At the rev-vdW-DF2 level, HCOOH* → HCO* + OH* on Rh(111) precovered with 9.9 F atoms/nm² (1.01 nm² surface supercell) (remark: the layer rearranges into a higher form than its reference, and a lower one may exist) shows a breaking C-O bond distance at the TS of 2.23 Å, an abs(ν_imag) at the TS, rigid slab of 195 1/cm, a net Bader charge of the adsorbate at the transition state of -0.06 e and a change in forward activation energy on including zero-point energy of -0.10 eV.